## Rb₂TiH₅ (#123)
DFT-r2SCAN results
near-Fermi-level density of states (DOS, window half-width ≈ 0.2 eV): 0.219 states/eV per atom
spin polarization near EF: 100 %
maximum spin magnetic moment on a single atom: 0.776 Bohr magnetons

## Fr₂NaLiSe₂ (#115), cell parameters taken from Fr₂NaLiTe₂
DFT-r2SCAN results
calculated bandgap energy: 1.9 eV

## Mn₃P (#63)
DFT-r2SCAN results
remark: not the ground state
near-Fermi-level density of states (DOS, window half-width ≈ 0.2 eV): 0.629 states/eV per atom
spin polarization near EF: -11.67 %
maximum spin magnetic moment on a single atom: 3.607 Bohr magnetons

## Li4CrFe3O8 (P2/m), -1.6% biaxial strain in the (001) plane
DFT-r2SCAN results
cell volume per atom: 9 Å³/atom

## K₂AcBiTe₄ (#10)
PET-MAD-S 1.6 (machine-learned potential) results
modulus of rigidity (Hill average): 14.19 GPa
VRH Young's modulus: 35.70 GPa
VRH Poisson's ratio: 0.258
aggregate compressional wave velocity VP: 2.832 km/s
isotropic aggregate VS: 1.618 km/s
θD from the mean sound velocity: 157.5 K

## SnSiP₂ (#122)
PET-MAD-S 1.6 (machine-learned potential) results
frequency of the lowest Γ-point optical mode (negative values denote imaginary frequencies): 43.09 1/cm

## Ga₂Al₂As₃Sb (#160), cell parameters taken from Ga₂Al₂P₃Sb
DFT-r2SCAN results
elastic stiffness constant C33: 176.0 GPa
elastic stiffness constant C44: 36.83 GPa
VRH Poisson's ratio: 0.304
aggregate compressional wave velocity VP: 5.539 km/s
isotropic aggregate VS: 2.937 km/s
θD from the mean sound velocity: 346.5 K

## Nb₂RuIrO₈ (#44)
MS1 results
cell volume per atom: 11 Å³/atom